Calculated properties

Formula & Symmetry & System & Method & Remark & Result \\
\hline
strontium lanthanum copper telluride SrLaCuTe$_3$ & #11 & (0 1 0) slab, 4.4 Å thick film & PET-OMat-S (machine-learned potential) & - & specific surface energy 0.35 J/m² \\
Au4GaSnSb2 & I4/mmm & neutral Ga vacancy, 32-atom cell & r2SCAN+D3(BJ)+SOC & - & DOS within ~0.4 eV of E$_F$ 0.433 states/eV per atom \\
La2CuIn7 & P4mm & Ag substituting for Cu, 1 in 4 & HSE06 & - & DOS within ~0.4 eV of E$_F$ 0.316 states/eV per atom \\
RhCoAl$_2$ intermetallic & #225 & neutral antisite Rh on the Co sublattice, 32-atom simulation cell & MS-B86bl & doubtful & DOS within ~0.4 eV of E$_F$ 0.365 states/eV per atom \\